interstitial H in a stack of amorphous HfO2 and amorphous SiO2 between TiN(001) electrodes with 1.7 more O per nm², 2.3 Å from the electrode's outer plane at interface 2 (with the amorphous SiO2), 8.6×10¹³ per cm² by hybrid DFT (HSE06) (remark: one site in one model) → defect-to-electrode electron transfer (Bader charge analysis) 0.46, hydrogen Bader charge 0.66 e
Al substituting for Hf in a stack of amorphous HfO2 sandwiched between TaN(001) electrodes, with 4.8 nm⁻² of excess O, interface 1, 2.7 Å from the electrode's outermost plane, site bonded to 1 N and 6 O, 8.0×10¹³ /cm² by DFT-PBEsol (remark: one site in one model) → defect-to-electrode electron transfer (Bader charge analysis) -0.37, aluminum Bader charge 2.52 e
substitutional N on the O site in the W(001)/orthorhombic Hf0.5Zr0.5O2/W(001) stack, interface 2, 1.8 Å from the electrode's outermost plane, site bonded to 1 W and 2 Zr, 7.5×10¹³ /cm² by LAK (remark: one site in one model) → defect-to-electrode electron transfer (Bader charge analysis) -0.24, nitrogen Bader charge -1.59 e
Mg on Zr's site in a stack of monoclinic ZrO2(010) between TiN(001) electrodes with 5.5 more O per nm², 3.2 Å from the electrode's outer plane at interface 1, in the monoclinic ZrO2, at a site bonded to 7 O, 9.2×10¹³ per cm² by hybrid DFT (HSE06) (remark: one site in one model) → defect-to-electrode electron transfer (Bader charge analysis) -0.90, magnesium Bader charge 1.76 e